DFT results

Task: estimate the r²SCAN+SOC result for Th3Au4 (space group R-3) (remark: doubtful: it includes the strain energy of another functional's geometry).
Answer: formation energy -0.77 eV per atom

Q: What does WC give for CrVHfN3 (space group I4mm) (remark: doubtful: it includes the strain energy of another functional's geometry)?
A: The formation energy is -1.14 eV per atom.

Task: estimate the r²SCAN result for Y2CoMnO6 (space group P-6m2) (remark: doubtful: it includes the strain energy of another functional's geometry).
Answer: formation energy -2.75 eV per atom

Task: estimate the r²SCAN result for orthorhombic Cu1 Mg1 O2 (space group Pmn2$_1$) (remark: doubtful: it includes the strain energy of another functional's geometry).
Answer: formation energy -1.70 eV per atom

Task: estimate the GGA-PBE result for Pb2ScNbO6 (space group Amm2).
Answer: formation energy -2.29 eV per atom

Q: What does GGA-PBE give for hexagonal N1 Zr3 (space group P6$_3$22)?
A: The formation energy is -0.95 eV per atom.

Task: estimate the GGA-PBE result for BaCdAlSi2 (space group P3m1).
Answer: formation energy -0.12 eV per atom

Q: What does GGA-PBEsol give for tetragonal Cu1 Na1 O8 Re2 (space group I$\bar{4}$)?
A: The formation energy is -1.50 eV per atom.

Task: estimate the LDA result for monoclinic Li3 Os4 Si3 (space group C2/m).
Answer: formation energy -0.11 eV per atom

Q: What does rSCAN give for Ir2PtRuSi4 (space group Pm) (remark: doubtful: it includes the strain energy of another functional's geometry)?
A: The formation energy is -0.70 eV per atom.

Q: What does PBE+U give for orthorhombic F7 Mn1 Tl2 V1 (space group Imma)?
A: The formation energy is -2.76 eV per atom.

Task: estimate the GGA-PBE result for ZnSb2TiS6 (space group R3).
Answer: formation energy -0.71 eV per atom